{"compound": "HfTi2Ni3PdAs4", "space_group": "No. 6", "method": "r2SCAN + SOC", "remark": "The undoped crystal's own electrons and holes change the coefficient by 10 μV/K or more up to 10²⁰ per cm³ at 300 K, up to 10²¹ at 600 K and up to 10²¹ at 900 K, and the second set's often at heavier doping and lower temperature too. Those values, of which some even have their sign reversed, hang on the overlap, and on giving electrons and holes the same relaxation time. r2SCAN can close a real gap. HSE06 gives these bands no gap", "undoped Seebeck coefficient (300 K) [μV/K]": -14, "undoped Seebeck coefficient (600 K) [μV/K]": -6, "undoped Seebeck coefficient (900 K) [μV/K]": -2}